Calculations on β-LiSn(001) (thickness t = 17.1 Å) with DFT (PBEsol) yield a surface energy of 0.72 J/m2.

With WC, we obtain for Si substituting for C in Hf3AlCN (P-3m1) (1 in 8) (remark: doubtful: the average over energy may be far from the value at the Fermi level itself, and can even change the other way) a DOS within ~0.4 eV of EF of 0.364 states/eV per atom.

With DFT (PBEsol), we obtain for TiTaNb2C3(11-20) (R3m, No. 160) (thickness t = 6.2 Å) a DOS within ~0.2 eV of EF of 0.693 states/eV per atom.

Calculations on WCo5Al4(110) (P4/mmm, No. 123) (thickness t = 3.9 Å) with DFT (r2SCAN) yield a surface energy of 2.30 J/m2.

Calculations on B2 nickel monoaluminide with DFT (PBEsol) yield a DOS within ~0.4 eV of EF of 0.428 states/eV per atom.

With DFT-LDA, we obtain for a neutral S-on-Se antisite (site 5 of 5) in a sheet of TiSn4S5Se5 (30-atom cell) (remark: doubtful) an ionisation energy of 6.25 eV.

Calculations on the (100) surface of BaPt2Zn2 (I4/mmm) (6.5 Å film) with HSE12s (remark: doubtful) yield a DOS within ~0.2 eV of EF of 0.264 states/eV per atom.

With r2SCAN+rVV10, we obtain for the (10-10) surface of FeCo8Ni3 (P-31m) (11.1 Å film) a DOS within ~0.2 eV of EF of 0.803 states/eV per atom, a spin polarization near the Fermi level of -67.60 % and a maximum spin magnetic moment on a single atom of 2.891 μ_B.

Calculations on Co2Pt3 (I4/mmm, No. 139) with DFT (r2SCAN) (remark: doubtful: it includes the strain energy of another functional's geometry) yield a formation energy per atom of -0.15 eV atom⁻¹.

Calculations on SrCa2Te3 (Immm, No. 71) with DFT (PBEsol) (remark: doubtful) yield an electron band mass of 0.34 mₑ.

With DFT (r2SCAN), we obtain for tin incorporated on the palladium sublattice in pyrite-type palladium diselenide (1 out of 8) an a-axis lattice constant of 6.322 Å, an average bond length at the dopant site (6 nearest neighbors) of 2.857 Å and a per-atom volume change ΔV/V0 of 4.170 %.

Calculations on silver incorporated on the gold sublattice in Mg4AuZn3 (R-3m, No. 166) (1 out of 4) with DFT (r2SCAN) yield a DOS within ~0.4 eV of EF of 0.283 states/eV per atom.

With DFT (r2SCAN), we obtain for copper incorporated on the platinum sublattice in WRhPtNi (I-4m2, No. 119) (1 out of 8) a substitution energy of 1.11 eV.

With DFT (r2SCAN), we obtain for Y3RuAl3Sn2(10-10) (P-62m, No. 189) (thickness t = 6.2 Å) a DOS within ~0.2 eV of EF of 0.795 states/eV per atom.

Calculations on cadmium incorporated on the indium sublattice (next to 1 In and 3 Se) in In2GaSe3 (C2/m, No. 12) (1 out of 12) with HSE06+D3(BJ) yield a calculated width of the largest electronic gap close to EF of 1.456 eV and a calculated energy of the lowest unoccupied state relative to the highest occupied state of 0.000 eV.

With HSE12, we obtain for the (010) surface of ScZrGa4 (Imm2) (9.8 Å film) a calculated bandgap of 0.00 eV.